Simulation summary

GaIn3Se4, atomically thin sheet by DFT (PBEsol) => ionization potential 5.95 eV
BiCdLi (F-43m) by vdW-DF-cx => formation enthalpy -0.19 eV atom⁻¹